When L12 TiIr3 is calculated with HSEsol, the lowest optical phonon at the zone centre (negative if imaginary) is 140.1 cm⁻¹.

We ran GGA-PBEsol on Pb4Ge3Sn (P3m1) and found that its lowest optical phonon at the zone centre (negative if imaginary) is 12.16 cm⁻¹.

When Cs3TaS2Se2 (Fmm2, orthorhombic) is calculated with MACE-MPA-0 (machine-learned potential), the lowest optical phonon at the zone centre (negative if imaginary) is 30.07 cm⁻¹.

When CuCrSe2 (R3m) (at 10 GPa) is calculated with r²SCAN, the lowest optical phonon at the zone centre (negative if imaginary) is 90.99 cm⁻¹.

When In2GaAs3 (Imm2, orthorhombic) is calculated with GGA-PBEsol, the lowest optical phonon at the zone centre (negative if imaginary) is 51.15 cm⁻¹, the mean lattice thermal conductivity at 300 K is 15.04 W/(m K) and the mean lattice thermal conductivity at 300 K with a single isotope of each element is 15.09 W/(m K).

When Sr2TeI2 (P-3m1) (+1% biaxial strain in the (0001) plane) is calculated with rVV10, the lowest optical phonon at the zone centre (negative if imaginary) is 45.31 cm⁻¹.

When V4AlMo3 (Fmmm, orthorhombic) is calculated with HSE, the lowest optical phonon at the zone centre (negative if imaginary) is 143.9 cm⁻¹.

When Rb2Pd3Se4 (Fmmm, orthorhombic) is calculated with r²SCAN, the lowest optical phonon at the zone centre (negative if imaginary) is 53.59 cm⁻¹.

When Y2CuPd (Fm-3m, cubic) is calculated with GGA-PBEsol, the lowest optical phonon at the zone centre (negative if imaginary) is 68.52 cm⁻¹, the electron-phonon coupling constant λ is 0.530 and the electrons' mean free path at 300 K is 4.921 nm.

We ran GGA-PBEsol on Sc3Zr2TiCo6 (Cmmm, orthorhombic) (-2.4% (001) biaxial strain) and found that its lowest optical phonon at the zone centre (negative if imaginary) is 104.3 cm⁻¹.

When InGaOSe2 (Cc, monoclinic) is calculated with GGA-PBEsol, the lowest optical phonon at the zone centre (negative if imaginary) is 38.64 cm⁻¹, the mean electronic relative permittivity is 5.697 and the long-wavelength refractive index (mean over directions) is 2.387.

When Ra2ZnF6 (P-3m1, trigonal) is calculated with PET-MAD-S 1.6 (machine-learned potential), the lowest optical phonon at the zone centre (negative if imaginary) is 84.70 cm⁻¹.

When SrInO6I (P312, trigonal) is calculated with r²SCAN, the lowest optical phonon at the zone centre (negative if imaginary) is 99.57 cm⁻¹, the mean electronic relative permittivity is 3.199, the long-wavelength refractive index (mean over directions) is 1.788 and the birefringence (extraordinary less ordinary index) is -0.147.

We ran MACE-MPA-0 (machine-learned potential) on SrGa2O4 (Fd-3m) and found that its lowest optical phonon at the zone centre (negative if imaginary) is 78.76 cm⁻¹.

We ran PET-OMAD-S (machine-learned potential) on rocksalt tin selenide (Fm-3m, cubic) (uniaxial [110] strain of +2.4%) and found that its lowest optical phonon at the zone centre (negative if imaginary) is -28.96 cm⁻¹.

We ran PET-OMat-S (machine-learned potential) on Co2RuSn (Fm-3m, cubic) and found that its lowest optical phonon at the zone centre (negative if imaginary) is 145.2 cm⁻¹.

When Ti3Pt (P63/mmc, hexagonal) is calculated with PET-OMat-S (machine-learned potential), the lowest optical phonon at the zone centre (negative if imaginary) is -96.03 cm⁻¹.

When Al3N2Sb (P3m1, trigonal) is calculated with PET-OMAD-S (machine-learned potential), the lowest optical phonon at the zone centre (negative if imaginary) is 32.14 cm⁻¹.

We ran r²SCAN on HgHfCl6 (R-3, rhombohedral) (uniaxial [0001] strain of +1.5%) and found that its lowest optical phonon at the zone centre (negative if imaginary) is 43.24 cm⁻¹, its mean electronic relative permittivity is 4.089, its long-wavelength refractive index (mean over directions) is 2.022 and its birefringence (extraordinary less ordinary index) is 0.068.

When Ta3W6NbNi2 (Immm, orthorhombic) is calculated with PET-OMat-S (machine-learned potential), the lowest optical phonon at the zone centre (negative if imaginary) is 97.70 cm⁻¹.

When LiVTe2 (P63/mmc, hexagonal) is calculated with LDA, the lowest optical phonon at the zone centre (negative if imaginary) is 38.26 cm⁻¹.

We ran SevenNet-l3i5 (machine-learned potential) on CaZn7O8 (P3m1, trigonal) and found that its lowest optical phonon at the zone centre (negative if imaginary) is 83.39 cm⁻¹.

We ran r²SCAN on HgZn4S4Te (R3m, rhombohedral) and found that its lowest optical phonon at the zone centre (negative if imaginary) is 26.09 cm⁻¹.

When K3HCl2 (P-3m1, trigonal) (uniaxial [11-20] strain of +1.5%) is calculated with r²SCAN, the lowest optical phonon at the zone centre (negative if imaginary) is 67.15 cm⁻¹, the mean electronic relative permittivity is 2.337 and the long-wavelength refractive index (mean over directions) is 1.529.